{"formula": "Cu2Sb-type MnAlGe", "sg": "#129", "case": "Al(Mn) (q = 0) center, 24-atom cell, from the pure elements", "xc": "r2SCAN", "remark": "doubtful: it includes the strain energy of another functional's geometry", "formation energy [eV]": 1.23}
{"formula": "GaAlSe3(010) surface", "sg": "#8", "case": "7.6 Å film", "xc": "vdW-DF", "CBM depth below vacuum [eV]": 4.16}
{"formula": "Sc4COCl4", "case": "Va(Cl) (q = 0) center (site 1 of 2) in a sheet, 20-atom cell", "xc": "PBEsol", "density of electronic states g(E) within roughly 0.4 eV on either side of the Fermi level [states/eV per atom]": 0.373}
{"formula": "gamma-HMnO2", "xc": "r2SCAN", "computed largest gap near EF [eV]": 1.371, "computed ε(lowest unoccupied) − ε(highest occupied) [eV]": 1.371}